Computed values

When the S-decorated (20-21)[1-210] symmetric tilt grain boundary in hcp Ru (GB solute coverage = 1.39 atoms nm⁻²) is calculated with DFT-PBEsol (remark: the same calculation in r2SCAN missed its lab check), the segregation energy at the most stable site, relative to the most stable site in bulk Ru (negative = bound) is -1.59 eV. When W diffusion along the coincidence interface of Ru(0001) with Ta-terminated WC-type TaN(0001) (16:13 heterointerface supercell, azimuthal angle 13.9°, misfit strain of 2.2% and 2.2% accommodated in TaN) is calculated with RPBE (remark: the same calculation in r2SCAN missed its lab check; an idealized interface; metastable, as the host can rebuild around the defect), the solute segregation energy from the preferred site in bulk ruthenium (negative for binding) is -0.12 eV. We ran DFT-PBEsol on O diffusion along the coincidence interface of Ru(0001) with TiN(001) (matched at 16:11 surface cells, rotated by 4.3°, TiN strained by 3.1% and -0.2%) (remark: the same calculation in r2SCAN missed its lab check; an idealized interface) and found that its solute segregation energy from the preferred site in bulk ruthenium (negative for binding) is -2.26 eV.